DFT results

Ca2AgAu2 (Immm) by r²SCAN → mean Bader basin volume (Ca) 14.3 Å³, mean Bader basin volume (Ag) 25.9 Å³, mean Bader basin volume (Au) 31.4 Å³
trigonal Ba3 Bi2 Fe1 O9 (P-3m1, trigonal) by r²SCAN+U → mean Bader basin volume (Ba) 22.7 Å³, mean Bader basin volume (Bi) 13.0 Å³, mean Bader basin volume (Fe) 7.5 Å³, mean Bader basin volume (O) 13.6 Å³
orthorhombic Mn1 Rb2 Se4 Zr1 (Fddd, orthorhombic) by r²SCAN+rVV10 → mean Bader basin volume (Rb) 31.0 Å³, mean Bader basin volume (Mn) 15.3 Å³, mean Bader basin volume (Zr) 15.7 Å³, mean Bader basin volume (Se) 43.4 Å³
cubic Ag1 In1 Sc1 Zr1 (F-43m, cubic) by r²SCAN → mean Bader basin volume (Sc) 12.6 Å³, mean Bader basin volume (Zr) 18.4 Å³, mean Bader basin volume (Ag) 25.1 Å³, mean Bader basin volume (In) 29.1 Å³